Simulation summary

| compound | symmetry | theory | mean atomic volume [A^3/atom] |
|---|---|---|---|
| Co4SiGe | Pmn21 | DFT (PBEsol) | 10.7 |
| ordered CrSn0.5Si1.5 | C2, monoclinic | DFT (r2SCAN) | 13.4 |
| ordered SnS1.5Te0.5 | C2/m, monoclinic | HSE06+D3 | 26.0 |
| SrScPt2Ga2 | P-3m1, trigonal | PET-OMat-S (machine-learned potential) | 21.1 |